DFT results

| Formula | Symmetry | Case | Method | 50% thermal conductivity accumulation frequency [cm^-1] | 90% thermal conductivity accumulation frequency [cm^-1] |
|---|---|---|---|---|---|
| La2ReO5 | I4/m | at 300 K | r²SCAN | 47 | 122 |
| langasite-type STGS | - | 300 K | r²SCAN | 52 | 227 |
| BiAl2Se4 | P4/nnc | at 600 K | r2SCAN+rVV10 | 28 | 149 |
| Ba2InAlTe5 | Cmc2_1 | 300 K | r2SCAN+rVV10 | 31 | 99 |
| Sr3Ge2O7 | I4/mmm | at 600 K | r²SCAN | 79 | 348 |
| lanthanum calcium borate | C2 | 300 K | r²SCAN | 70 | 247 |
| Mg2CrV3O8 | R-3 | 600 K | r2SCAN+U | 93 | 217 |
| NaGdSe2 | R-3m | 300 K | r2SCAN+rVV10 | 67 | 134 |
| MgCdGe2As4 | I-4 | 300 K | r2SCAN+rVV10 | 33 | 96 |
| alphaII-vanadyl phosphate | - | 600 K | r2SCAN+rVV10 | 82 | 396 |
| Mo3B2 | P4/mbm | 300 K | r²SCAN | 127 | 191 |
| monoclinic Cu2SiS3 | Cc | 300 K | r²SCAN | 36 | 65 |